Calculated properties

Mg2SiO4 [P-3m1], -2.25% uniaxial strain along [1-100] by MGGAC => optical absorption threshold at 10 per micron 7.422 eV, reflectivity at 589 nm 5.419 %, refractive index n (λ = 589 nm) 1.607, imaginary refractive index (589 nm) 0.000, refractive index n (λ = 193 nm) 1.807, imaginary refractive index (193 nm) 0.007 [measured: unstrained Mg2SiO4 (forsterite): refractive index = 1.65 (at 589 nm, mean of principal indices)]
NiGe2 [I4/mmm, #139] by SevenNet-0 (machine-learned potential) => enthalpy of formation 0.1 eV/atom
KLiCrO4 [I-4], +2% biaxial strain in the (001) plane by vdW-DF-C09 => calculated lowest direct bandgap 3.273 eV
AlAg2ZnBa4 [Cm, #8] by PBEsol => volume 34 Å³/atom
Fe2MgSr3O9 [P-3m1, #164], ε_biax = -4.5% in the (0001) plane by LAK => calculated lowest direct bandgap 1.167 eV
Ca4Ni4Al [C2/m], -0.75% biaxial strain in the (010) plane by r2SCAN => cell parameter a 10.52 Å, unit-cell edge length b 4.124 Å, lattice parameter c 8.829 Å, mass density 3.856 g/cm^3, mean nearest-neighbour distance 2.585 Å, shortest center-to-vertex distance in the Ni coordination polyhedron 2.295 Å
MgCoGa [P4/nmm] by r2SCAN => enthalpy of formation -0.1 eV/atom
NiY2O4 [I4/mmm, #139], constrained to the La2NiO4 lattice by HSE06 => maximum spin magnetic moment on a single atom 1.665 μB
ScSb3Se4Te2 [Cm], -2% uniaxial strain along [010] by mTASK (remark: doubtful) => effective mass of electrons 0.34 mₑ
La2Sb [I4/mmm, #139], ε_biax = +2.4% in the (001) plane by r2SCAN => cell parameter a 4.766 Å, lattice parameter c 18.02 Å, mass density 6.482 g/cm^3, mean nearest-neighbour distance 3.338 Å, shortest center-to-vertex distance in the Sb coordination polyhedron 3.321 Å, maximum first-shell bond length around antimony 3.446 Å [measured: unstrained La2Sb (I4/mmm): a = 4.626, c = 18.06 Å (powder, 298 K, X-ray diffraction), density = 6.87 g/cm³ (298 K, X-ray density)]
CdCa3O4 [Pmmm, #47] by PBEsol => enthalpy of formation -2.5 eV/atom
Sn4Ni3Pt2 [P3m1, #156] by PBEsol => enthalpy of formation -0.4 eV/atom